DFT results

β-Si3N4(0001) functionalized with 6.0 NH2 and 6.0 NH per square nanometer, reaction N-SiI3* + NH3 → N-SiI2(NH2)* + HI (co-reactant's ligand exchange; following N-H* + SiI4 → N-SiI3* + HI; the grafted Si is bonded to one NH of the surface), 1.50 nm² surface cell
functional: transition-state theory on r²SCAN+rVV10
remark: this method missed its lab check on barriers
log10 k for the surface reaction of the adsorbed reactant (k in s⁻¹, 300 °C): 8.0
log10 k for the surface reaction of the adsorbed reactant (k in s⁻¹, 400 °C): 8.7